When a substrate-free ZrO2 film 6 cation layers thick, cut parallel to the (001) plane of the monoclinic P21/c crystal (with 1 × (O replaced by NH) on each face per 27 Å² cell) is calculated with one-shot HSE06 on r2SCAN+rVV10 orbitals and geometries (remark: not checked against measurements; sensitive to the arrangement of H; the k-mesh can miss a band edge), the depth of the bulk conduction band minimum below the mean vacuum level of the two faces is 2.06 eV.

When a freestanding (100)-oriented antipolar Pbca HfO2 thin film with a thickness of 4 cation layers (indexed on a 10.0 × 5.2 × 5.0 Å cell, bare) is calculated with r2SCAN+rVV10 (remark: not checked against measurements; it may have no barrier to the lower form; only metastable; the k-mesh can miss a band edge), the depth of the bulk conduction band minimum below the mean vacuum level of the two faces is 3.06 eV.

We ran HSE06 on r2SCAN+rVV10 geometries on a free-standing (010) film of 6 cation layers cut from polar orthorhombic (Pca21) Hf0.5Zr0.5O2 (polar axis c, Hf and Zr in alternate planes, with 1 NH3 taken up on each face per 27 Å² cell) (remark: not checked against measurements; sensitive to the arrangement of H; the k-mesh can miss a band edge) and found that its depth of the bulk conduction band minimum below the mean vacuum level of the two faces is 0.67 eV.